Computed values

* Y4TiRh5 (space group P4/mmm): r²SCAN permittivity at 633 nm (ε1) -2.2, permittivity at 633 nm (ε2) 11
* C₁₀H₈MnN₆O₄S₂ (space group P1̄): r2SCAN+rVV10 bulk modulus 18 GPa